vdW-DF2 predicts that TeEt2 adsorbed on bare Cu(111) (coverage 1.14 per nm², intact) has a shortest bond from adsorbate Te to surface Cu of 2.74 Å.